Q: What does B3LYP-D4/C-PCM give for SiF₃-NHSi(CH₃)₃ + H2O + H₃PO₄ in water, first intermediate of Si-N bond hydrolysis (cluster model of SiCN) (3 further explicit waters, etchant at 1 mol/L, associative path; at this point: adduct)?
A: The d(Si–N) for the bond to the leaving group is 1.712 angstrom, the length of the new Si-O bond is 1.859 angstrom and the bond angle between the newly attached and departing groups is 90 °.

Q: What does optB88-vdW on rev-vdW-DF2 geometries give for an ordered monolayer of the sulfonic acid C8H18O3S (R-SO3H → RSO3* + H*, R = octyl, H* on a surface anion) on bare tetragonal SrTiO3(001), TiO2-ended (3.3 molecules per nm², 1 per cell) (remark: not checked against measurements)?
A: The per-molecule reaction energy ΔEr (from the uncoated surface and gaseous reactant, ΔEr < 0 favorable) is -3.70 eV.

Task: estimate the PBEsol on HSE06 geometries result for W on In's site next to a vacancy of In in bixbyite In2O3 in Ia-3 (charge +1, spin 1/2, on the In site with 6 O at a mean 2.18 Å and the In site with 6 O at a mean 2.19 Å, about C1 symmetry, nucleus: W with 6 O at 1.78 to 2.15 Å, part of the defect, 5.44 Å from the atom with the most spin) (remark: this charge is never the stable one).
Answer: net unpaired spin inside the atomic Voronoi polyhedron 0.000 electrons

Task: estimate the DLPNO-CCSD(T)/CBS//B3LYP-D4 plus ωB97M-V/SMD solvation result for the formation of SiF₃(OP(O)(OH)₂) and SiF₃(NH₂) from SiF₃(NHSiF₃) and H₃PO₄ in water (undissociated molecules at 1 mol/L in pure water, no explicit solvent) (remark: checked against only a few measurements).
Answer: Gibbs free energy change for the reaction at 25 °C -28.9 kJ/mol

Task: estimate the r²SCAN+rVV10//rev-vdW-DF2 result for WF₆* + SiH₃* → WF₅* + SiH₃F* on W(110) (remark: the same calculation in rev-vdW-DF2 missed its lab check; an adsorbed state has a lower form, perhaps behind a barrier; DFT didn't follow the whole path; the top lies below the separated reactants or products).
Answer: transition-state energy relative to the separately adsorbed reactants -0.04 eV

Q: What does r²SCAN+rVV10 give for a Ni adatom on bare RuO₂(110) (remark: this method missed its lab check on barriers; the slab's magnetism may be an artefact)?
A: The Ed (hopping, easiest direction) is 0.326 eV.

Task: estimate the r2SCAN result for substitutional barium (Ba_Si) in diamond cubic Si in Fd3̄m, #227 (charge +1, 1 unpaired electron, Ba relaxed off the site) (remark: rough, as an atom is too loosely held to be harmonic).
Answer: longitudinal force constant between Ba and each of the 2 nearest Si atoms neighboring it or its starting site 3.9 eV/Å², Ba–Si stretching force constant for the 3rd nearest Si among the neighbors of Ba and of its initial site 3.4 eV/Å² and Ba–Si stretching force constant for the 4th nearest Si among the neighbors of Ba and of its initial site 3.1 eV/Å²

Q: What does r²SCAN+rVV10 give for sphalerite-type Al₀.₇₅Sc₀.₂₅N with As on 4.17% of the anion positions (stress-free, one quasi-random Al36Sc12N46As2 cell)?
A: The volume per cation is 23.38 Å^3.

Q: What does rev-vdW-DF2 give for an interstitial sulfur impurity just beneath the (111) face of platinum (2.1 S atoms/nm², most stable site up to 2.15 Å deep)?
A: The S height above the topmost atoms of the clean surface is -0.62 angstrom, the nearest S–Pt separation is 2.20 angstrom and the atoms-in-molecules (AIM) charge of sulfur is 0.11 e.

Q: What does PBEsol give for a single Ta adatom on 1.5% biaxially tensile-strained Rh(111)?
A: The distance to the closest Rh atom at the energetically most favorable site is 2.33 angstrom, the had at the global-minimum site (zero at the clean surface's outermost atom) is 1.68 angstrom, the Bader charge in the ground-state adsorption site is 1.04 e, the abs(μ_spin) on the adatom (Hirshfeld, lowest site) is 0.00 μB and the hcp versus fcc hollow energy difference, hcp minus fcc is -0.252 eV.

Task: estimate the r2SCAN result for CoAl in Pm-3m (in shear on (110) along [1-11], other stresses relaxed) (remark: run without spin, though a magnetic state lies lower at the highest stress).
Answer: minimum Co–Co distance at maximum stress among atoms that are neighbors in the unstrained crystal 2.62 angstrom, length of the longest original Co–Co bond at the stress maximum 3.26 angstrom, minimum Al–Al distance at maximum stress among atoms that are neighbors in the unstrained crystal 2.62 angstrom, length of the longest original Al–Al bond at the stress maximum 3.26 angstrom, smallest cobalt–aluminum separation at maximum stress between atoms that were neighbours at zero strain 2.42 angstrom and length of the longest original Co–Al bond at the stress maximum 2.61 angstrom

Q: What does r²SCAN on HSE06 geometries give for a complex of a vanadium-on-silicon substitution and the hydrogen interstitial in 4H-CSi (4H polytype, charge -1, spin 1/2, on the hexagonal site of Si, about Cs symmetry, nucleus: C with 3 Si at 1.85 Å and 1 V at 2.07 Å, 2.07 Å from the atom with the most spin)?
A: The net unpaired spin inside the atomic Voronoi polyhedron is 0.008 electrons.

Task: estimate the HSE06 result for the magnesium-vacancy pair (Mg_Al–V_Al) in θ-Al₂O₃ (charge -1, spin 3/2, on the Al site with 4 O at a mean 1.77 Å and the Al site with 6 O at a mean 1.93 Å, about Cs symmetry, nucleus: O with 2 Al at 1.90 Å, with the most spin) (remark: the ground state is unsure).
Answer: p-orbital spin population in the atom's PAW sphere 0.714 electrons

Task: estimate the rev-vdW-DF2//r²SCAN+rVV10 result for the ligand transfer F* + HI → I* + HF, which hands I to a top In atom (originally bonded to 6 F) on InF3(01-12) (1.17 nm² cell) (remark: r2SCAN+rVV10 missed its lab check on barriers; a more strongly bound state lies off this path).
Answer: maximum energy climb along the path through desorption, from any state to a later one 0.41 eV

Task: estimate the TASK on r²SCAN geometries result for Mg-doped InSb (F-43m, 4.5×10²⁰ cm⁻³, 3.12% of In sites substituted) (periodic array of neutral dopants, at the undoped r2SCAN+rVV10 lattice, no spin-orbit coupling) (remark: the same calculation in HSE06 missed its lab check).
Answer: theoretical change in Eg with doping (host-like valence edge to host-like conduction edge) 0.082 eV

Task: estimate the PBEsol result for layered hexagonal (held flat) GaN with Li on 4.17% of the cation sites and Ta on 4.17% of the cation sites (stress-free, one quasi-random Ga44Li2Ta2N48 cell) (remark: not checked against measurements).
Answer: a-axis length 3.318 angstrom and lattice constant c 4.712 angstrom